DFT results

According to HSE06, Ge2SeTe (R3m) has a computed direct band gap of 1.419 eV.

At the TASK level, rhombohedral TeO3 (tellurium trioxide) (#167) shows a computed direct band gap of 2.393 eV.

At the HSE06+D3(BJ) level, rhombohedral Ga2Tl2SSe3 (#160) shows a computed direct band gap of 0.727 eV and a harmonic average of the effective mass of holes over crystal directions of 0.356 mₑ.

At the r²SCAN+D3(BJ) level, Al2Te5 (Cmc21) shows a computed direct band gap of 1.450 eV.

At the TPSSh level, rhombohedral SbTlF6 (#148) (remark: doubtful: it relaxed to a cell whose proportions differ from the given one's by over 8%) shows a computed direct band gap of 5.223 eV.

At the HSE06 level, rhombohedral Hg3CdSTe3 (#160) shows a computed direct band gap of 0.301 eV and a harmonic average of the effective mass of holes over crystal directions of 0.137 mₑ.

According to HISS, hexagonal CdHOBr (#186) (ε_biax = +3% in the (0001) plane) has a computed direct band gap of 3.539 eV.

According to HISS+SOC, rhombohedral Y3LaCa3O9 (#146) has a computed direct band gap of 6.269 eV.

At the HISS level, trigonal Zr2Hf3S6Se4 (#156) (at p = 1 GPa) shows a computed direct band gap of 1.815 eV.

According to DSH+SOC, cubic BaSiF6 (barium hexafluorosilicate) (#225) has a computed direct band gap of 14.03 eV.

At the PBEsol level, trigonal Zn5HgMg2Se8 (#156) shows a computed direct band gap of 0.527 eV.

According to HSE06, monoclinic SnMgAg2S3Se (#8) has a computed direct band gap of 1.478 eV and a harmonic average of the effective mass of holes over crystal directions of 0.492 mₑ.